Computed values

At the r²SCAN on r²SCAN+rVV10 geometries level, a surface Ta atom (bonded to 5 N, and to Cl of the adsorbate; 0.6 Å below the adsorbate-free surface's top heavy atom; one of 3 alike) beside intact adsorbed SiCl4 on structurally distorted (100)-oriented cubic TaN with a bare surface (surface concentration Γ = 0.65 nm⁻²) (remark: the thin slab distorts; the surface is metastable, as it has a lower form; partly dissociated, with a bond stretched by over 18%; at best metastable, as a reacted form is lower) shows a Bader charge on Ta in the ground state of 1.88 e, a Bader charge on core-ionised Ta, counting the hole's positive charge of 1.39 e and a range of initial-state Ta 4f7/2 core-level shifts among like atoms (max − min) of 0.23 eV.